How well do first-principles methods describe trigonal In2S3?

### Lattice constant a
| source | value | notes |
|---|---|---|
| measured | 3.8 Å | γ, high-temperature modification |
| PBE+D3(BJ) | 3.808 Å | calculated |
| r²SCAN | 3.815 Å | calculated |

### Density
| source | value | notes |
|---|---|---|
| measured | 4.8 g/cm³ | γ, layered, stabilised with Sb |
| measured | 4.75 g/cm³ | γ, layered, stabilised with As |
| r²SCAN | 4.58 g/cm³ | calculated |
| optB86b-vdW | 4.73 g/cm³ | calculated |
| HSE06+D3 | 4.98 g/cm³ | calculated |
| r2SCAN+rVV10 | 4.78 g/cm³ | calculated |
| PBE+D3(BJ) | 4.812 g/cm³ | calculated |

### Lattice constant c
| source | value | notes |
|---|---|---|
| measured | 9.04 Å | P-3m1 |
| PBE+D3(BJ) | 8.955 Å | calculated |
| r²SCAN | 9.365 Å | calculated |